Compound, System, Theory, Remark, Transition level above valence band of bixbyite In2O3 (+3/+2) [eV]
C on O's site with added H near the interface of amorphous Al2O3 on bixbyite In2O3(001), 6.2 Å into the bixbyite In2O3 from interface 1, HSE06, one site in one model; one charge is only metastable; includes a wider rearrangement of the stack; this method missed its lab check, 2.92